{"formula": "amorphous indium gallium zinc oxide with an atomic ratio of In:Ga:Zn = 1:1:2", "case": "Zn atom (bonded to 4 O; 3.26 Å from the defect) at interstitial H (charge -1; as H on metal; nearest metals In at 1.8 Å, In at 1.9 Å, Zn at 2.2 Å, Zn at 2.9 Å and Zn at 3.2 Å)", "xc": "DFT (r2SCAN)", "remark": "not checked against measurements; a learned potential made the glass; usually not the lowest form at this charge; includes a lasting rearrangement of the glass; without the cell's charged background, about 0.2 eV higher per unit of positive charge; with the core hole its sign may differ", "initial-state Zn 1s core-level binding energy shift relative to the Zn average in the defect-free film [eV]": -0.16, "Zn 1s binding energy shift in the initial-state approximation, relative to the same atom without the defect [eV]": -0.36}
{"formula": "adlayer of RhCp on Rh(211)", "case": "1.78 nm² cell", "xc": "rev-vdW-DF2", "work function at a coverage of 0.6 per nm² [eV]": 4.62, "adsorbate Bader charge, averaged over the adlayer, at 0.6 adsorbates/nm² [e]": 0.24, "work function at a coverage of 1.1 per nm² [eV]": 4.25, "adsorbate Bader charge, averaged over the adlayer, at 1.1 adsorbates/nm² [e]": 0.06, "work function at a coverage of 1.7 per nm² [eV]": 4.14, "adsorbate Bader charge, averaged over the adlayer, at 1.7 adsorbates/nm² [e]": -0.12}
{"formula": "an extra Mo atom in hydrogenated amorphous carbon (a-C:H) with 36% H", "case": "charge +1, Fermi level at mid-gap, mean over cells' lowest sites", "xc": "DFT (r2SCAN)", "remark": "not checked against measurements; the glass is a bond-switching model", "solution energy relative to bulk Mo [eV]": 3.33, "E_sol vs. isolated Mo atom [eV]": -2.28}
{"formula": "hydroxyl-covered monoclinic HfO2(-111) with OH densities of 2.3 nm⁻² (terminal) and 2.3 nm⁻² (bridging)", "case": "surface O atom (bonded to 3 Hf, and to Hf of the adsorbate; 1.3 Å below the adsorbate-free surface's top heavy atom) beside intact adsorbed Hf(OMe)4, coverage 0.76 per nm²", "xc": "r²SCAN on r²SCAN+rVV10 geometries", "remark": "a bond of the surface opens", "net Bader charge of the oxygen atom in the ground state [e]": -1.35, "final-state Bader charge of O, including the core-hole charge [e]": -0.82}
{"formula": "bixbyite In2O3", "sg": "Ia-3", "case": "vacancy of O, charge +1, spin 1/2, about C1 symmetry", "xc": "PBEsol on HSE06 geometries", "remark": "probably depends on the cell's size", "integrated spin density summed over all In sites [electrons]": 0.42, "integrated spin density summed over all O sites [electrons]": 0.58}
{"formula": "reaction SiH4* → SiH3* + H* on Ni-terminated δ-Ni2Si(100) (axes b < a < c) precovered with 1.9 (EtCp) per nm²", "case": "1.57 nm² cell", "xc": "r²SCAN+rVV10//rev-vdW-DF2", "remark": "the same calculation in rev-vdW-DF2 missed its lab check on clean surfaces' barriers; it may split as it lands", "forward barrier E_a,fwd, referenced to the adsorbed reactant [eV]": 0.02}
{"formula": "gas-phase ion-pair formation e⁻ + Nb(NEt2) → Nb⁻ + NEt2⁺ (rearranged) + e⁻", "xc": "PBE0-D3(BJ)//ωB97X-D3(BJ)", "remark": "not checked against measurements; an atom's spin-orbit lowering may be too small", "thermodynamic threshold energy at 0 K [eV]": 8.00}
{"formula": "4H-silicon carbide", "case": "niobium substituting for carbon, 4H polytype, quasi-cubic (k) C site, charge +2, 1 unpaired electron, Nb relaxed off the site, no free-carrier scattering, 1e20 defects/cm³, averaged over directions", "xc": "PBEsol (partly with r²SCAN force constants) + T-matrix and Boltzmann transport", "remark": "the same calculation in r2SCAN missed its lab check on dopants that give free carriers; leaves out scattering by the defect's spin or reorientation; from a small supercell, whose images affect the defect strongly", "κ_lat at 300 K with the defects modeled as pure mass disorder [W/(m K)]": 167}
{"formula": "hydroxylated α-Al2O3(0001) with a bridging OH density of 15.3 nm⁻²", "case": "band of the O-H stretch of OH bonded to two Al (the lower in wavenumber of 2 such; 7 modes per cell), 1.4 nm² cell", "xc": "rev-vdW-DF2", "remark": "not checked against measurements", "IR intensity per cell from the dynamic dipole normal to the surface [km/mol]": 42}
{"formula": "hydroxylated w-ZnO(0001) with a bridging OH coverage of 5.6 nm⁻²", "case": "surface O atom (bonded to 3 Zn, and to In of the adsorbate; 0.1 Å below the adsorbate-free surface's top heavy atom) beside the adsorbed product of the step O-H* + InMe3 → O-InMe2* + CH4, coverage 0.92 per nm²", "xc": "r²SCAN ΔSCF on r²SCAN+rVV10 geometries", "remark": "its lab check passed, but had no case like this; the slab has an unscreened polarization field; the product may have lower forms", "core-hole screening contribution to the O 1s BE shift relative to the substrate signal [eV]": -0.14}
{"formula": "silicon", "case": "boron interstitial, in the lowest form on its migration path", "xc": "DFT (r2SCAN)", "remark": "a rival form or path lies close; this method missed its lab check", "trace of the relaxation volume tensor for q = +1, E_F at the VBM [Å³]": -3.6, "defect relaxation volume in charge state +1 at E_F = E_CBM [Å³]": -6.4}
{"formula": "LaRhGe2", "sg": "Cmcm, orthorhombic", "case": "axes c < a < b", "xc": "DFT (r2SCAN)", "a-axis length [Å]": 4.402, "length of lattice vector b [Å]": 17.262, "lattice parameter c [Å]": 4.357}
{"formula": "(101) surface of α-cristobalite SiO2 with a single-silanol density of 4.9 nm⁻²", "case": "surface O atom (bonded to Si, and to Hf of the adsorbate; 0.4 Å below the adsorbate-free surface's top heavy atom) beside the adsorbed product of the step O-HfCl3* + MeNH2 → O-HfCl2(NHMe)* + HCl (earlier: HfCl4 binds at O-H and loses Cl as HCl), coverage 0.61 per nm²", "xc": "PBEsol ΔSCF on r²SCAN+rVV10 geometries", "remark": "its lab check passed, but had no case like this; the product may have lower forms", "binding energy E_b of the oxygen 1s level with respect to the vacuum level of the surface without adsorbates (calibrated to one measured line) [eV]": 537.12, "O 1s chemical shift referenced to the substrate's own O 1s line [eV]": -0.82}
{"formula": "amorphous indium gallium zinc oxide with an atomic ratio of In:Ga:Zn = 5:1:3", "case": "In atom (bonded to 5 O; 2.57 Å from the defect) at interstitial H (charge +1; as a hydroxyl; nearest metals Zn at 2.3 Å, In at 2.6 Å, In at 2.7 Å, In at 2.8 Å and In at 2.9 Å)", "xc": "LAK on r²SCAN geometries", "remark": "such values missed their lab check, which had only other elements; a learned potential made the glass", "quadrupole coupling constant C_Q of ¹¹⁵In [MHz]": -80}
{"formula": "aluminum arsenide", "case": "hydrogen substituting for arsenic, charge +2, H relaxed off the site, no free-carrier scattering, 1e20 defects/cm³", "xc": "PBEsol (partly with r²SCAN force constants) + T-matrix and Boltzmann transport", "remark": "the same calculation in r2SCAN missed its lab check on dopants that give free carriers; the defect's scattering is probably a little low", "drop in κ_lat at T = 300 K [%]": 71, "additional thermal resistivity at 300 K [m K/kW]": 35}
{"formula": "amorphous In-Ga-Zn oxide (In:Ga:Zn = 3:1:1)", "case": "Ga atom (bonded to 4 O; 3.75 Å from the defect) at an O vacancy holding two H (charge +2; as one H on metal and a hydroxyl; the missing O was bonded to 3 In and 1 Ga; nearest metals Ga at 1.7 Å, In at 2.3 Å, In at 2.6 Å, In at 2.9 Å and In at 3.3 Å)", "xc": "HSE06 on r²SCAN geometries", "remark": "such values missed their lab check; a learned potential made the glass", "⁷¹Ga quadrupolar coupling constant C_Q [MHz]": 15.2}
{"formula": "amorphous InGaZnO4 of low density (5.24 g/cm³)", "case": "O atom (bonded to 2 Ga and 1 Zn; 3.49 Å from the defect) at interstitial H (charge -1; as H on metal; nearest metals Zn at 1.7 Å, Zn at 1.8 Å, Zn at 2.9 Å, In at 3.0 Å and Ga at 3.6 Å)", "xc": "DFT (r2SCAN)", "remark": "not checked against measurements; a learned potential made the glass; usually not the lowest form at this charge; includes a lasting rearrangement of the glass; without the cell's charged background, about 0.2 eV higher per unit of positive charge; with the core hole its sign may differ", "initial-state O 1s core-level binding energy shift relative to the O average in the defect-free film [eV]": 0.66, "O 1s binding energy shift in the initial-state approximation, relative to the same atom without the defect [eV]": -0.06}
{"formula": "an isolated pair of neutral I and Hg atoms", "case": "lowest electronic state found, positive if the Hg end is positive", "xc": "scalar-relativistic r²SCAN", "μ at 0.9 Å separation [D]": -0.12, "μ at 1 Å separation [D]": -1.01, "μ at 1.1 Å separation [D]": -1.54, "μ at 1.2 Å separation [D]": -1.52, "μ at 1.3 Å separation [D]": -1.27, "μ at 1.4 Å separation [D]": -1.01}
{"formula": "Mo5Si3", "sg": "I4/mcm", "case": "interstitial C", "xc": "PBEsol + defect scattering theory", "remark": "not checked against measurements", "isotropic average of the dilute-limit defect resistivity per at.% [μΩ cm per at.%]": 33.9}
{"formula": "interstitial C at the Σ9 (114)[1-10] symmetric tilt grain boundary in bcc Mo", "case": "one C atom per 0.21 nm² of boundary, pulled along its normal at 0 K with the lateral lattice held, 36-site bicrystal 4.5 Å across at its narrowest with boundaries 14 Å apart, strain counted from the clean bicrystal's length", "xc": "DFT (r2SCAN)", "remark": "not fully relaxed", "centre-to-nearest-nucleus radius of the biggest void at 21% elongation [Å]": 3.2, "largest lateral slip between neighbouring atoms (at 21% strain) [Å]": 0.4}
{"formula": "RuH(PF3)3 + H⁺ + 2e⁻ channel in the electron ionization of gas-phase RuH2(PF3)3", "xc": "ωB97M-V//ωB97X-D3(BJ)", "remark": "not checked against measurements", "thermodynamic threshold energy at 0 K [eV]": 16.57}
{"formula": "aqueous conversion of [Cu(C3H3O4)(H2O)4]⁺ (square pyramidal, doublet, ligand bound by 1 carboxyl O, protonated at carboxyl O) to [Cu(C3H3O4)(H2O)3]⁺ (square pyramidal, doublet, ligand bound by 2 carboxyl O, protonated at carboxyl O)", "case": "balanced by liquid water; ligand, in any protonation state: malonate", "xc": "LC-ωPBE-D3(BJ)/SMD//B3LYP-D4 with no outer waters", "remark": "not checked against measurements", "ΔG⦵ at 25 °C [kJ mol⁻¹]": -6.7}
{"formula": "gaseous IF3", "case": "name: iodine trifluoride", "xc": "ωB97M-V//ωB97X-D3(BJ)", "weight of I-centered 5p orbitals in the vertical-ionization hole orbital [%]": 70, "weight of F-centered 2p orbitals in the vertical-ionization hole orbital [%]": 29, "root-mean-square radius of the orbital emptied on vertical ionisation [Å]": 1.6}
{"formula": "tetragonal (P42/nmc) Hf0.5Zr0.5O2 with Ge on 6.25% of the cation sites", "case": "stress-free, one quasi-random Hf15Zr15Ge2O64 cell", "xc": "r²SCAN+rVV10", "ρ [g/cm^3]": 8.148}